Q: What does HSE06 ΔSCF on r²SCAN+rVV10 geometries give for a surface Hf atom (bonded to 6 O, and to Br of the adsorbate; 1.5 Å below the adsorbate-free surface's top heavy atom) beside the adsorbed product of the step O-HfBr3* + H2O → O-HfBr2(OH)* + HBr (earlier: HfBr4 binds at O-H and loses Br as HBr) on hydroxyl-covered monoclinic HfO₂(1̄11) with OH densities of 2.3 nm⁻² (terminal) and 2.3 nm⁻² (bridging) (coverage 0.76 per nm²) (remark: its lab check passed, but had no case like this; the product may have lower forms; less sure for a transition metal in a compound)?
A: The ΔE_B(Hf 4f7/2) relative to the substrate line is 0.56 eV.

Q: What does r²SCAN ΔSCF on r²SCAN+rVV10 geometries give for a Hf atom (in C8H23HfN4; bonded to 4 N, and to 2 O of the surface) of the adsorbed product of the step O-Hf(NEtMe)3* + Me2NNH2 → O-Hf(NEtMe)2(NHNMe2)* + HNEtMe (earlier: Hf(NEtMe)4 binds at O-H and loses NEtMe as HNEtMe) on α-cristobalite SiO2(101) with 4.9 single silanols per nm² (coverage 0.61 per nm²) (remark: not checked against measurements; the product may have lower forms; less sure for a transition metal in a compound)?
A: The ΔBE(Hf 4f7/2) vs. Hf bonded to 4 N in Hf(NEtMe)4(g) is 0.65 eV, the initial-state part of the Hf 4f7/2 shift (relative to Hf bonded to 4 N in gaseous Hf(NEtMe)4) is 1.07 eV and the final-state (screening) part of the Hf 4f7/2 shift (relative to Hf bonded to 4 N in gaseous Hf(NEtMe)4) is -0.42 eV.